Calculated properties

BN (F-43m), interstitial B, net spin 0 μB at charge +3 and 1 μB at charge +2 / HSE06 (remark: one charge is never the lowest (negative U); from an extrapolated curve; such values missed their lab check) / relaxation energy (charge +2, from the geometry of charge +3) 2.53 eV
otherwise H-passivated Si(001)-2×1 surface, reaction Si3H8(g) → Si3H7* + H* (dissociative adsorption) at neighbouring atoms of two dimers in one row (bare Si and bare Si), periodic surface cell, 2.36 nm² / r²SCAN+rVV10 (remark: not checked against measurements) / adsorption energy before reaction (negative if bound) -0.57 eV / reaction energy (from the separated reactants to the product) -2.68 eV
amorphous indium-gallium oxide (2:1 In:Ga), O atom (bonded to 3 In at 2.00 to 2.13 Å), defect-free, melt-quenched sample 7 / HSE06 on r²SCAN geometries (remark: such values missed their lab check; a learned potential made the glass) / quadrupole coupling C_Q of ¹⁷O 5.05 MHz
rhombohedral BTO (R3m), lithium interstitial / HSE06 (remark: a lower state may be missing; not converged with the cell's size; this method missed its lab check on levels) / zero phonon line (hole capture at charge 0) 3.68 eV / relaxation energy (hole capture at charge 0) 0.94 eV / mean phonon energy (hole capture at charge 0) 79 meV / lower bound on the Huang Rhys factor (hole capture at charge 0) 11.8 / classical barrier to nonradiative capture (hole capture at charge 0) 2.01 eV / emission peak if radiative (hole capture at charge 0) 2.75 eV
MgZnSe2 (P-4m2), Ge on Mg's site, an ordered alloy, in the growth that favours it most, with chemical potentials relative to the elements of 0 eV for Ge and -2.42 eV for Mg / r²SCAN+rVV10 with HSE06 band edges (remark: not checked against measurements) / formation energy with Fermi level at valence band top (charge +2) -1.72 eV / formation energy with Fermi level at valence band top (charge +1) -0.47 eV / formation energy with Fermi level at valence band top (charge 0) 1.11 eV / formation energy with Fermi level in mid gap 1.01 eV
an O vacancy in amorphous In-Ga oxide (In:Ga = 1:2), 180-atom sample no. 4 / DD-PBE0 (remark: a learned potential made the glass; not checked against measurements; corrected for the glass's own relaxation) / long-range migration barrier from the deepest site (charge +2) 1.64 eV
Cl out-diffusion at the Al-terminated (110) face of γ-TiAl, indices of the four-atom cell, 1.5 Cl atoms/nm², from its most stable site up to 2.15 Å deep to that on the surface / rev-vdW-DF2 + harmonic transition-state theory (remark: not checked against measurements; metastable, as a structure with a displaced host atom lies lower; the saddle leads to a state with a displaced host atom) / log10 of the rate constant in s⁻¹ (200 °C) 11.3 / log10 of the rate constant in s⁻¹ (300 °C) 11.6 / log10 of the rate constant in s⁻¹ (400 °C) 11.8
gaseous W(CO)5(NMe3)⁺, doublet, cation of: pentacarbonyl(trimethylamine)tungsten / ωB97X-D3(BJ) / shortest W-C distance (center to ligand) 2.061 Å / longest W-C distance (center to ligand) 2.097 Å / W-N distance 2.307 Å / smallest C-W-C angle 84 degrees / largest C-W-C angle 176 degrees / smallest C-W-N angle 91 degrees
substitutional chlorine impurity (Cl_O) in an amorphous oxide of In and Ga in the atomic ratio 1:1, parent site O, CN = 3: Ga (1.83 Å), In (2.09 Å), In (2.10 Å) / DD-PBE0 (remark: a learned potential made the glass; not checked against measurements; one site in one model; one of its charges may have a lower form; the ion has left its site, so it's more like an interstitial near a neutral vacancy; includes a lasting rearrangement of the glass) / transition level below conduction band (+1/-1) -0.39 eV
rutile (titanium dioxide), substitutional osmium impurity at the titanium site, charge +1, spin 3/2, about D2h symmetry, nucleus: Ti with 6 O at 1.93 to 2.00 Å, 3.59 Å from the atom with the most spin, mean of 4 alike / r²SCAN on HSE06 geometries (remark: hardly checked against measurements for such a metal; in a test radical the isotropic part was over 25% off the all-electron value) / isotropic ⁴⁷Ti hyperfine coupling a -1.15 MHz / axial ⁴⁷Ti hyperfine coupling b (A∥ = a + 2b) -0.21 MHz
carbon (C) (Fd-3m), substitutional zinc, neutral defect with 2 unpaired electrons, concentration 1 × 10²⁰ cm⁻³ / PBEsol (partly with r²SCAN force constants) + T-matrix and Boltzmann transport (remark: the same calculation in r2SCAN missed its lab check; leaves out scattering by the defect's spin or reorientation; rough, as its spin state depends on the k-points) / lattice thermal conductivity at 300 K (with only the defect's mass change) 636 W/(m K) / lattice thermal conductivity at 300 K (with only the defect's force-constant change) 311 W/(m K)
clean Ge(100)-p(2×2) with buckled dimers, W atom (bonded to 6 F, and to Ge of the surface) of intact adsorbed WF6, coverage 0.78 × 10¹⁴ cm⁻² / r²SCAN on r²SCAN+rVV10 geometries (remark: partly dissociated, with a bond stretched by over 18%; less sure, as electrons probably drifted into a level that the hole pulls down) / Bader charge of W (with the core hole, counting its charge) 2.69 e / adsorbate's gain of Bader electrons with the core hole (which overstates the charge transfer) 0.77
amorphous Si3N4 with 4.3 NH2 and 4.3 NH per nm², band of the rock of NH2 bonded to Si (mixed with the wag of NH2 bonded to Hf and Si; the higher in wavenumber of 2 such; one mode per cell) at the reacting site after the step N-H* + HfCl4 → N-HfCl3* + HCl, 1.2 nm² cell / PBEsol (remark: not checked against measurements; one small patch, and a learned potential made the glass; the product may have lower forms) / infrared intensity (per cell, field normal to the surface) 2.2 km/mol
Al2O3-covered, arsenic-terminated In0.5Ga0.5As(001), As atom (bonded to 1 Ga at 2.42 Å, 2 Al at 2.45 to 2.63 Å and 1 In at 2.63 Å; 3.7 Å from the defect's centre; 1.0 Å into the In0.5Ga0.5As from the interface) at a regular As-As bond with added F (charge -1; 0.2 Å into the In0.5Ga0.5As from the interface) in a stack / PBEsol ΔSCF on HSE06 geometries (remark: atoms' shifts narrowly missed their lab check; one small model of the interface; the alloy is an ordered stand-in; the passivant doesn't stay bonded at the defect) / core-level As 3d binding-energy shift (relative to the same atom without the defect) -0.67 eV / initial-state part of the As 3d shift (relative to the same atom without the defect) -0.73 eV / final-state (screening) part of the As 3d shift (relative to the same atom without the defect) 0.06 eV
α-quartz SiO2 (P3221), S on O's site next to Sn on Si's site, charge +1, spin 1/2, about C1 symmetry, nucleus: S with 1 Si at 2.17 Å and 1 Sn at 2.45 Å, part of the defect and with the most spin / HSE06 / quadrupole coupling eQVzz/h of ³³S -32.3 MHz / field-gradient asymmetry η 0.46 / net spin on the atom (in its Voronoi cell) 0.849 electrons / net s spin on the atom (in its PAW sphere) 0.017 electrons / net p spin on the atom (in its PAW sphere) 0.521 electrons / net d spin on the atom (in its PAW sphere) 0.002 electrons
zinc-blende gallium arsenide (F-43m), hydrogen interstitial next to a substitutional magnesium impurity at the gallium site, charge -1, spin 1/2, about Cs symmetry, nucleus: Mg with 1 H at 2.08 Å and 4 As at 2.53 to 2.58 Å, part of the defect, 2.08 Å from the atom with the most spin / r²SCAN on HSE06 geometries (remark: this charge is never the stable one; not fully relaxed; the isotropic part lacks core polarization) / isotropic ²⁵Mg hyperfine coupling a -3.02 MHz / axial ²⁵Mg hyperfine coupling b (A∥ = a + 2b) -0.39 MHz
monoclinic hafnia (P2_1/c), hydrogen interstitial next to a substitutional scandium impurity at the hafnium site, lowest-energy structure taken separately for each charge / HSE06 (remark: the supercell may bias an open shell's anisotropy; not checked against measurements) / transition level above the valence band top at a hydrostatic volume change of -1.5% (+1/0) 0.332 eV / transition level above the valence band top at a hydrostatic volume change of +1.5% (+1/0) 0.375 eV / transition level above the valence band top at -2% biaxial strain in the (001) plane (+1/0) 0.347 eV / transition level above the valence band top at +2% biaxial strain in the (001) plane (+1/0) 0.405 eV / transition level above the valence band top at -1% strain under uniaxial stress along [100] (+1/0) 0.351 eV / transition level above the valence band top at +1% strain under uniaxial stress along [100] (+1/0) 0.348 eV
β-gallium(III) oxide, substitutional zinc impurity at the gallium site next to a substitutional iron impurity at the gallium site, charge +2, spin 3, on the Ga site with 4 O at a mean 1.84 Å and the Ga site with 6 O at a mean 2.00 Å, about C1 symmetry, nucleus: Fe with 6 O at 1.78 to 2.16 Å, part of the defect and with the most spin / HSE06 (remark: transition-metal guests' couplings missed their lab check; the ground state is unsure; the orbital term is left out, and may be large) / principal ⁵⁷Fe hyperfine value (smallest in size) -6.31 MHz / principal ⁵⁷Fe hyperfine value (middle in size) -11.9 MHz / principal ⁵⁷Fe hyperfine value (largest in size) -14.8 MHz / core-polarization part of the isotropic ⁵⁷Fe hyperfine coupling -20.8 MHz
diffusion of hydrogen along the Σ5 (210)[001] symmetrical tilt grain boundary in body-centered cubic tungsten / r²SCAN (remark: this method missed its lab check) / segregation energy from its most stable site in bulk W (negative if bound) -1.02 eV
bare (010) surface of NiSi (space group Pnma, b < a and b < c), C atom (in C2H6N; bonded to 3 H and N; one of 2 alike) of reacted Ta(NMe2)5 (split into C8H24N4Ta (on Ni and Si) and C2H6N (on Ni and Si)), coverage 0.44 × 10¹⁴ cm⁻² / r²SCAN ΔSCF on r²SCAN+rVV10 geometries (remark: its lab check passed, but had no case like this; the thin slab distorts; the surface is metastable, as it has a lower form; other products may be lower) / core-level C 1s binding energy (from the Fermi level, calibrated to one measured line) 285.73 eV
silicon dangling bond back-bonded to three silicon atoms near the interface of Al2O3 with Si(001), 0.5 Å into the Si from interface 2, the lower (001) face of Si against Al2O3, total charge 0, reaction: Si-H → H in one of that atom's back bonds / RPBE (remark: one path at one site in one model; the same calculation in HSE06 missed its lab check) / forward barrier 1.54 eV / reverse barrier 0.25 eV / reaction energy (final less initial state) 1.29 eV
WO2Cl2* → WOCl2* + O* on Cl-precovered, Si-terminated tetragonal WSi2(112) (8.0 Cl/nm²), cell cross-section 1.24 nm^2 / harmonic transition-state theory on optB88-vdW//rev-vdW-DF2 (remark: the same calculation in rev-vdW-DF2 missed its lab check on clean surfaces' barriers; the layer has a lower arrangement that the search missed; the surface itself rearranges; the layer rearranges into a higher form than its reference, and a lower one may exist; may include a further rebuilding of the surface; may be too fast, as any rise to the separated fragments isn't counted) / log10 of the reaction probability per collision from the gas (300 °C, if the layer doesn't block it) -8.1
N adsorbed on clean InP(110), coverage 1.4 nm⁻², reaction 1/2 N2(g) → N(surface), 1.47 nm^2 surface supercell / r²SCAN+rVV10 (remark: this method missed its lab check on metals; a rebuilt layer, which a real surface needn't reach; this coverage is unstable against its neighbours, or a lower structure was missed) / mean reaction energy (from zero up to this coverage) 0.60 eV
elementary step cyclo[C(CH3)(SiH2)CHCHCHCH]* → cyclo[C(CH3)(SiH)CHCHCHCH]* + H* on Si-terminated HfSi (210), axes b < c < a / r²SCAN+rVV10//rev-vdW-DF2 (remark: the same calculation in rev-vdW-DF2 missed its lab check) / activation barrier from the adsorbed reactant 0.38 eV